Simulation summary

Formula	System	Functional	Remark	Quadrupole coupling C_Q of ⁷¹Ga [MHz]	Field-gradient asymmetry η
a-InGaZnO4 at a low density of 5.24 g/cm³	Ga atom (bonded to 4 O at 1.83 to 1.89 Å), melt-quench model no. 6, without defects	r²SCAN	such values missed their lab check; a learned potential made the glass	-18.2	0.14
amorphous Ga2O3	Ga atom (neighbours O at 1.92, 1.94, 1.98 and 2.02 Å; H at 1.58 Å; nearest metal Ga at 3.00 Å; 1.58 Å from the defect) at interstitial H (charge -1; as H on metal; nearest metals Ga at 1.6 Å, Ga at 2.5 Å, Ga at 2.6 Å, Ga at 2.8 Å and Ga at 3.7 Å)	HSE06 on r2SCAN geometries	such values missed their lab check; a learned potential made the glass; usually not the lowest form at this charge; includes a lasting rearrangement of the glass	-35.2	0.57